Simulation summary

RPBE ΔSCF on r2SCAN+rVV10 geometries run on clean NiAl(110) surface, Si atom (bonded to H and N, and to 2 Ni of the surface) of intact adsorbed SiH3(NiPr2), adsorbate coverage of 1.08 per nm² (remark: its lab check passed, but had no case like this; partly dissociated, with a bond stretched by over 18%) finished: core-level Si 2p3/2 binding energy (from the Fermi level, calibrated to one measured line) = 100.46 eV
HSE06 ΔSCF on r2SCAN+rVV10 geometries run on clean Si(100)-p(2×2) with buckled dimers, surface Si atom (bonded to 3 Si, and to O of the adsorbate; 0.4 Å below the adsorbate-free surface's top heavy atom) beside intact adsorbed SiMe3(OMe), adsorbate coverage of 0.85 per nm² (remark: its lab check passed, but had no case like this; at best metastable, as a reacted form is lower) finished: core-level Si 2p3/2 binding energy (from the vacuum level of the adsorbate-free surface, calibrated to one measured line) = 105.33 eV, core-level Si 2p3/2 binding-energy shift (relative to the substrate's own line) = 1.04 eV
PBEsol ΔSCF on r2SCAN+rVV10 geometries run on CoSi2(111) without adsorbates, its outer trilayer consisting of one Co plane between two Si planes, Si atom (in C8H21N2Si; bonded to H and 2 N, and to Co of the surface) of reacted SiH2(NHtBu)2 (split into C8H21N2Si (on Co and Si) and H (on Co and Si)), adsorbate coverage of 0.91 per nm² (remark: its lab check passed, but had no case like this; other products may be lower) finished: core-level Si 2p3/2 binding energy (from the Fermi level, calibrated to one measured line) = 100.34 eV, core-level Si 2p3/2 binding-energy shift (relative to the substrate's own line) = 0.77 eV
r2SCAN ΔSCF on r2SCAN+rVV10 geometries run on α-cristobalite SiO2(101) slab with single (Q3) silanols at a coverage of 4.9 nm⁻², Si atom (in a molecule with no bond to the surface; bonded to 3 O and C) of intact adsorbed (3-aminopropyl)triethoxysilane, adsorbate coverage of 0.61 per nm² (remark: its lab check passed, but had no case like this) finished: core-level Si 2p3/2 binding energy (from the vacuum level of the adsorbate-free surface, calibrated to one measured line) = 107.22 eV, core-level Si 2p3/2 binding-energy shift (relative to the substrate's own line) = -1.42 eV, initial-state part of the Si 2p3/2 shift (relative to the substrate's own line) = -1.23 eV, final-state (screening) part of the Si 2p3/2 shift (relative to the substrate's own line) = -0.19 eV
RPBE ΔSCF on r2SCAN+rVV10 geometries run on NiSi(010) (clean surface, Pnma indexing, b = shortest axis), surface Si atom (bonded to 4 Ni and Si, and to F of the adsorbate; level with the adsorbate-free surface's top heavy atom) beside intact adsorbed WF6, adsorbate coverage of 0.89 per nm² (remark: its lab check passed, but had no case like this; the thin slab distorts; the surface is metastable, as it has a lower form; partly dissociated, with a bond stretched by over 18%; at best metastable, as a reacted form is lower) finished: core-level Si 2p3/2 binding energy (from the Fermi level, calibrated to one measured line) = 100.22 eV, core-level Si 2p3/2 binding-energy shift (relative to the substrate's own line) = 0.55 eV
HSE06 ΔSCF on r2SCAN+rVV10 geometries run on hydroxylated α-Al2O3(0001), with 15.3 bridging OH per nm², Si atom (in Cl3Si; bonded to 3 Cl, and to O of the surface) of the adsorbed product of the step O-H* + SiCl4 → O-SiCl3* + HCl, coverage 0.73 per nm² (remark: its lab check passed, but had no case like this; the product may have lower forms) finished: core-level Si 2p3/2 binding energy (from the vacuum level of the adsorbate-free surface, calibrated to one measured line) = 107.83 eV
PBEsol ΔSCF on r2SCAN+rVV10 geometries run on hydroxyl-covered monoclinic HfO2(-111) with OH densities of 2.3 nm⁻² (terminal) and 2.3 nm⁻² (bridging), Si atom (in C3H9Si; bonded to 3 C, and to O of the surface) of the adsorbed product of the step O-H* + SiMe3(NMe2) → O-SiMe3* + HNMe2, adsorbate coverage of 0.76 per nm² (remark: its lab check passed, but had no case like this; the product may have lower forms) finished: core-level Si 2p3/2 binding energy (from the vacuum level of the adsorbate-free surface, calibrated to one measured line) = 105.88 eV
r2SCAN ΔSCF on r2SCAN+rVV10 geometries run on a-Si3N4 with 4.3 NH2/nm² and 4.3 NH/nm², Si atom (in F3Si; bonded to 3 F, and to N of the surface) of reacted SiF4 (split into F3Si (on N) and F (on Si)), adsorbate coverage of 0.86 per nm² (remark: its lab check passed, but had no case like this; one small patch, and a learned potential made the glass; the surface is metastable, as it has a lower form; other products may be lower) finished: core-level Si 2p3/2 binding energy (from the vacuum level of the adsorbate-free surface, calibrated to one measured line) = 107.92 eV, core-level Si 2p3/2 binding-energy shift (relative to the substrate's own line) = 2.69 eV, initial-state part of the Si 2p3/2 shift (relative to the substrate's own line) = 1.30 eV, final-state (screening) part of the Si 2p3/2 shift (relative to the substrate's own line) = 1.39 eV
RPBE ΔSCF on r2SCAN+rVV10 geometries run on bare Ru(0001), Si atom (in Cl3Si; bonded to 3 Cl, and to 2 Ru of the surface) of reacted SiCl4 (split into Cl3Si (on Ru) and Cl (on Ru)), coverage 0.99 per nm² (remark: its lab check passed, but had no case like this; other products may be lower) finished: core-level Si 2p3/2 binding energy (from the Fermi level, calibrated to one measured line) = 101.32 eV
r2SCAN ΔSCF on r2SCAN+rVV10 geometries run on bare TiSi2 (001) substrate (C54 phase), Si atom (bonded to H and 3 C) of intact adsorbed SiHMe3, adsorbate coverage of 0.64 per nm² (remark: its lab check passed, but had no case like this; the thin slab distorts; the surface is metastable, as it has a lower form; at best metastable, as a reacted form is lower) finished: core-level Si 2p3/2 binding energy (from the Fermi level, calibrated to one measured line) = 101.31 eV, core-level Si 2p3/2 binding-energy shift (relative to the substrate's own line) = 2.34 eV, initial-state part of the Si 2p3/2 shift (relative to the substrate's own line) = 0.67 eV, final-state (screening) part of the Si 2p3/2 shift (relative to the substrate's own line) = 1.67 eV
r2SCAN ΔSCF on r2SCAN+rVV10 geometries run on bare RuAl(110), Si atom (in ClSi; bonded to Cl, and to 2 Ru of the surface) of reacted SiH2Cl2 (split into ClSi (on Ru), 2 × H (on Ru) and Cl (on Al and Ru)), coverage 1.00 per nm² (remark: its lab check passed, but had no case like this; other products may be lower) finished: core-level Si 2p3/2 binding energy (from the Fermi level, calibrated to one measured line) = 99.75 eV